## CaHfCu10 (space group P6/mmm)
PET-OMat-S (machine-learned potential) results
formation energy: -0.1 eV atom⁻¹